[transition-state theory on ωB97M-V//PBE0-D3(BJ)] gas-phase reaction ZrCl3(NiPr2) → ZrHCl3 + iPrN=CMe2 (remark: not checked against measurements; the saddle lies below the separated products): log10 of the high-pressure-limit rate constant in s⁻¹ at 200 °C = -5.0, log10 of the high-pressure-limit rate constant in s⁻¹ at 300 °C = -1.8, log10 of the high-pressure-limit rate constant in s⁻¹ at 400 °C = 0.5
[r²SCAN+rVV10] atomic H adsorbed on AlN(0001), with OH on three in four of the top Al atoms and H₂O on the rest, coverage of 1.00 nm⁻² (remark: the program warned about an electronic state; a self-trapped state could be lower; the gap nearly closes, so it's sensitive to the cell and method; the slab has an unscreened polarization field; the surface is metastable, as it has a lower form; a bond of the surface opens): shortest interfacial H-O bond, adsorbate H to substrate O = 0.96 Å
[r2SCAN meta-GGA] amorphous In-Zn oxide (In:Zn = 1:5), O atom (bonded to 2 In and 3 Zn at 1.99 to 2.60 Å), defect-free, quenched sample 1 (remark: such values missed their lab check; a learned potential made the glass; the sign means little, as η is near 1): ¹⁷O quadrupole coupling constant (C_Q) = -2.86 MHz, EFG asymmetry parameter η = 0.90
[r²SCAN ΔSCF on r²SCAN+rVV10 geometries] Si(100)-(2×1) slab with one OH at the same end of every dimer in a row and one H at the opposite end, Al atom (bonded to 3 C, and to O of the surface) of intact adsorbed AlMe3, surface coverage 0.85 nm⁻² (remark: its lab check passed, but had no case like this; its calibration, in a metal, may not carry over; at best metastable, as a reacted form is lower): Al 2p3/2 core-electron binding energy (CEBE) from the adsorbate-free substrate's vacuum level on a scale anchored to one measured line = 76.79 eV
[r²SCAN-D4//ωB97X-D3(BJ)] the gas-phase ion-pair formation e⁻ + AlCl(SMe) → Al(SMe)⁺ + Cl⁻ + e⁻ (remark: not checked against measurements): E_th (thermochemical, 0 K) = 8.09 eV
[r²SCAN+rVV10] amorphous SiO2 of ordinary density, built by bond switching, one H2O molecule, at one cell's lowest site, centred 2.67 Å from the nearest atom of the undisturbed glass, closest contact H to O 1.87 Å (remark: not checked against measurements; the glass is a bond-switching model): E(host + dissolved gas) − E(host) − E(free gas) = -0.61 eV, zero-point vibrational energy (ZPVE) correction to the solution energy = 0.10 eV
[r²SCAN+rVV10//rev-vdW-DF2] H-transfer step from adsorbed CH₂CCHCCH₂ to the Mo(111) surface, CH₂CCHCCH₂* → CH₂CCHCCH* + H* (remark: not checked against measurements): reaction energy E_rxn, non-interacting separate adsorbates = -0.49 eV
[r²SCAN on r²SCAN+rVV10 geometries] tetragonal BaTiO₃ with an oxygen vacancy at a 180° domain wall on the (100) plane, a, b lattice-matched to SrTiO₃, defect charge +2 e, position (0.5, 0.5, 0) in fractions of the non-polar parent unit cell, 1 defect/65 Å² of domain wall, wall constrained to stay flat while moving (remark: not checked against measurements; the defect partly reverses its neighbours; uncorrected for its images' field, which can attract the wall): easier-direction activation barrier for a domain-wall step across the defect = 0.165 eV, energy barrier for the DW to step through the point defect, hard direction of motion = 0.166 eV, overall energy barrier for the domain wall to pass the defect, easier direction = 0.345 eV, overall barrier to wall passage through the defect, higher-barrier direction = 0.346 eV
[r2SCAN meta-GGA] magnesium monoxide, As_O, q = -1: off-center displacement of As = 0.00 Å
[r²SCAN+rVV10] H/Si(001)-(2×1), reaction Ge (second layer) + Si (top layer) → Ge (top layer) + Si (second layer) (direct exchange between the top two layers; the two bonded atoms swap places directly, with no adatom or vacancy to help), in-plane supercell area 2.36 nm² (remark: not checked against measurements; a bare dimer is flat rather than buckled in some state): reaction energy ΔE = 0.11 eV
[ωB97X-D3(BJ)] gaseous BrF3⁺, doublet, cation of: bromine trifluoride: harmonic frequency ω_1 (of 6 modes, lowest first) = 182 cm⁻¹, harmonic frequency ω_2 (of 6 modes, lowest first) = 278 cm⁻¹, harmonic frequency ω_3 (of 6 modes, lowest first) = 389 cm⁻¹, harmonic frequency ω_4 (of 6 modes, lowest first) = 659 cm⁻¹, harmonic frequency ω_5 (of 6 modes, lowest first) = 693 cm⁻¹, harmonic frequency ω_6 (of 6 modes, lowest first) = 786 cm⁻¹
[RPBE ΔSCF on r²SCAN+rVV10 geometries] pristine ruthenium (0001) substrate, surface Ru atom (bonded to 9 Ru, and to B of the adsorbate; level with the adsorbate-free surface's top heavy atom) beside reacted BCl3 (split into BCl2 (on Ru) and Cl (on Ru)), surface coverage 0.99 nm⁻² (remark: its lab check passed, but had no case like this; other products may be lower): Ru 3d5/2 core-level binding energy (CLBE, Fermi-level reference, aligned to one measured peak) = 279.60 eV, Ru 3d5/2 chemical shift referenced to the substrate's own Ru 3d5/2 line = -0.39 eV
[HSE06 on r²SCAN+rVV10 geometries] polar orthorhombic (Pca21) ZrO₂ with Sc on 6.25% of the cation sites and Nb on 6.25% of the cation sites, zero stress, single Zr₂₈Sc₂Nb₂O₆₄ SQS, lowest-energy unconstrained switching path found, 32 f.u. reversed (remark: not checked against measurements; its saddle is one of uniform reversal): polarization switching barrier = 36.3 meV per formula unit
[PBE0-D3(BJ)//ωB97X-D3(BJ)] the gas-phase dissociative ionization e⁻ + BOCl → BCl + O⁺ + 2 e⁻ (remark: not checked against measurements): E_th (thermochemical, 0 K) = 22.07 eV
[ωB97M-V/SMD//B3LYP-D4] the aqueous cleavage of the Si-N bond of Si(CH2SiH3)(OH)2-NHSiH3 (a cluster model of SiCN) by HF, 3 further explicit waters, etchant at 1 mol/L, associative path (remark: this method missed its lab check): complexation free energy at 25 °C (reactant complex minus separated reactants) = 33.1 kJ mol⁻¹, G(TS1) − G(separated reactants) for Si–F formation at 25 °C = 52.0 kJ mol⁻¹, free energy of the adduct intermediate relative to the isolated reactants at 25 °C = -7.1 kJ mol⁻¹, relative free energy of TS2 at 25 °C (Si-N cleavage, separated reactants taken as zero) = -5.8 kJ mol⁻¹, ΔG_PC relative to isolated reactants (T = 25 °C) = -35.3 kJ mol⁻¹
[transition-state theory with Eckart tunneling on PW6B95-D3(BJ)//ωB97X-D3(BJ)] gas-phase reaction between MoOCl₃ and SiH₂ yielding the insertion product MoO(SiH₂Cl)Cl₂ (remark: the same calculation in ωB97M-V missed its lab check on rates; in ωB97M-V at 300 °C it's limited by collisions, so only an upper bound; overstated, as the saddle lies below the reactants; may be far slower at low pressure): log₁₀ of the second-order rate constant (cm³ molecule⁻¹ s⁻¹) in the infinite-pressure limit at 100 °C = -9.4, log₁₀ of the second-order rate constant (cm³ molecule⁻¹ s⁻¹) in the infinite-pressure limit at 200 °C = -9.3, log₁₀ of the second-order rate constant (cm³ molecule⁻¹ s⁻¹) in the infinite-pressure limit at 300 °C = -9.3, log₁₀ of the second-order rate constant (cm³ molecule⁻¹ s⁻¹) in the infinite-pressure limit at 400 °C = -9.2